{"formula": "Nb7Ga24Sb", "sg": "P4/mmm, #123", "xc": "r²SCAN", "net moment [μB per atom]": 0.0}
{"formula": "Sc7In8TiSe16", "sg": "C2/m", "xc": "HSEsol", "net moment [μB per atom]": 0.0}
{"formula": "stannite Cu2CdSnS4", "sg": "I-42m, #121", "xc": "r²SCANh", "net moment [μB per atom]": 0.0}
{"formula": "Bi4As2S3", "sg": "R-3m", "xc": "r²SCAN+rVV10", "net moment [μB per atom]": 0.0}
{"formula": "CaNi3Al2", "sg": "P6/mmm", "xc": "r²SCAN+rVV10", "net moment [μB per atom]": 0.0}
{"formula": "In8SbAs7", "sg": "F-43m", "xc": "r²SCAN", "net moment [μB per atom]": 0.0}
{"formula": "K2Te", "sg": "Fm-3m, #225", "xc": "r²SCAN+rVV10", "net moment [μB per atom]": 0.0}
{"formula": "L12 PaIr3", "xc": "r²SCAN", "net moment [μB per atom]": 0.0}
{"formula": "Cr2GaC MAX phase", "sg": "P63/mmc", "xc": "LDA", "net moment [μB per atom]": 0.0}
{"formula": "AgHg2InTe4", "sg": "I-42m", "xc": "r²SCANh", "net moment [μB per atom]": 0.0}
{"formula": "NaRh6B4", "sg": "P6/mmm, #191", "xc": "r²SCAN", "net moment [μB per atom]": 0.0}
{"formula": "Rb2V3O8", "sg": "P4bm, #100", "xc": "r²SCAN+rVV10", "remark": "the magnetic order is undecided", "net moment [μB per atom]": 0.1}